crystal; space group; method; result
rhombohedral BiSr2SbO6; R-3, no. 148; DFT-PBEsol; "elastic modulus C33 176.5 GPa; elastic modulus C44 32.44 GPa; frequency of the highest optical mode at Γ in the computed cell 654.8 cm⁻¹; Poisson's ratio from the Hill-averaged bulk and shear moduli 0.349; longitudinal acoustic velocity (polycrystalline average) 5.150 km s⁻¹; speed of sound (shear waves, polycrystal) 2.477 km s⁻¹"
hexagonal AuTi4SiN2; P-6m2, no. 187; DFT-PBEsol; "elastic modulus C33 338.8 GPa; elastic modulus C44 106.8 GPa; Poisson's ratio from the Hill-averaged bulk and shear moduli 0.292; longitudinal acoustic velocity (polycrystalline average) 6.601 km s⁻¹; speed of sound (shear waves, polycrystal) 3.578 km s⁻¹; θ_D from elastic constants 511.6 K"
Sc2ZrZn3; P4/mmm; DFT-PBEsol; "elastic modulus C33 123.2 GPa; elastic modulus C44 76.16 GPa; free-carrier plasma energy averaged over all directions 3.127 eV; in-plane Drude plasma frequency 3.292 eV; c-axis unscreened plasma energy 2.768 eV; direction-averaged ρλ 15.74 10⁻¹⁶ Ω m²"
trigonal WNbGeC3; P3m1, no. 156; hybrid DFT (HSE06); "elastic modulus C33 429.9 GPa; elastic modulus C44 53.09 GPa; Poisson's ratio from the Hill-averaged bulk and shear moduli 0.324; longitudinal acoustic velocity (polycrystalline average) 6.393 km s⁻¹; speed of sound (shear waves, polycrystal) 3.264 km s⁻¹; θ_D from elastic constants 464.9 K"